Computed values

Compound	System	Functional	Remark	Result
Si(111) surface with each topmost Si atom bonded to one H atom	etch step (*Si)2SiBr2 → the surface without it + SiBr2(g) (SiBr2 leaving; once the site has reacted with 1 HBr), 1.15 nm² surface cell	RPBE//r2SCAN+rVV10	not checked against measurements	energy of reaction to the adsorbed products, before desorption 1.68 eV
bare (111)-oriented rhodium surface	Al atom (bonded to 3 N, and to 3 Rh of the surface) of intact adsorbed Al(NMe2)3, adsorbate coverage of 1.01 per nm²	RPBE ΔSCF on r2SCAN+rVV10 geometries	its lab check passed, but had no case like this; its calibration, in a metal, may not carry over	Al 2p3/2 core-level binding energy relative to EF (calibrated against one experimental peak) 73.37 eV
adsorbate-free In₀.₅Ga₀.₅As(110)	etch step *GaF + HF(g) → *GaF-F + H (on 1 As) (HF splitting its H-F bond; once the site has reacted with 1 HF), 1.46 nm² surface cell	transition-state theory on r2SCAN+rVV10	not checked against measurements; a higher saddle may lie on the way; the alloy is an ordered stand-in	log10(r/s⁻¹) for barrier crossing per vacant site from the gas at 1 Torr and 250 °C 3.7; log10(r/s⁻¹) for barrier crossing per vacant site from the gas at 1 Torr and 600 °C 3.4; log10 of the rate constant in s⁻¹ for reaction from the adsorbed state at 25 °C -3.5; log10 of the rate constant in s⁻¹ for reaction from the adsorbed state at 250 °C 3.8; log10 of the rate constant in s⁻¹ for reaction from the adsorbed state at 600 °C 7.8
gas-phase dissociative electron attachment e⁻ + La(SiMe3)Cl2 → La(SiMe3)Cl + Cl⁻	-	PBE0-D3(BJ)//ωB97X-D3(BJ)	not checked against measurements	thermodynamic energy threshold E_thr at 0 K 1.87 eV
interstitial F in amorphous In-Zn oxide (In:Zn = 2:1)	at a site where it rests at charge -1 as a fluoride ion, with F bonded to Zn at 2.07 Å, Zn at 2.08 Å, Zn at 2.24 Å, Fermi level at the conduction band minimum, against ½F2	DFT-r2SCAN	a learned potential made the glass; not checked against measurements; one site in one model	energy of formation for charge state -1 -2.79 eV
gaseous B(SH)3	name: tris(sulfanyl)borane	binary-encounter-Bethe (BEB) theory on G0W0 levels//ωB97X-D3(BJ)	not checked against measurements	electron-impact total ionization cross section (TICS) at 10 eV 0.0192 Å²; electron-impact total ionization cross section (TICS) at 12 eV 0.739 Å²; electron-impact total ionization cross section (TICS) at 15 eV 2.89 Å²; electron-impact total ionization cross section (TICS) at 20 eV 6.47 Å²; electron-impact total ionization cross section (TICS) at 30 eV 11.0 Å²; electron-impact total ionization cross section (TICS) at 50 eV 14.1 Å²
baddeleyite-type HfO₂	fluorine–indium complex (F_O–In_Hf), charge +1, spin 1/2, on the O site with 3 Hf at a mean 2.08 Å, about C1 symmetry, nucleus: O with 3 Hf at 2.04 to 2.19 Å, 2.77 Å from the atom with the most spin	DFT-HSE06	-	¹⁷O isotropic hyperfine coupling constant -8.30 MHz; anisotropic ¹⁷O hyperfine coupling constant b (A∥ = a + 2b) -8.05 MHz; spin density integrated over the atom's Voronoi cell 0.045 electrons; atomic s spin population ρs (PAW sphere) 0.001 electrons; p contribution to the site's PAW-sphere spin magnetisation 0.041 electrons
WOF₄(g) + CH₃C(O)OH(g) → WO(CH₃C(O)O)F₃(g) + HF(g)	-	ωB97M-V//ωB97X-D3(BJ)	this method missed its lab check on transition metals' reaction enthalpies	ΔH_rxn at 298 K 0.8 kJ mol⁻¹; Gibbs free energy of reaction at 100 °C and 1 bar 11.5 kJ mol⁻¹; Gibbs free energy of reaction at 200 °C and 1 bar 14.2 kJ mol⁻¹; Gibbs free energy of reaction at 300 °C and 1 bar 16.8 kJ mol⁻¹; Gibbs free energy of reaction at 400 °C and 1 bar 19.3 kJ mol⁻¹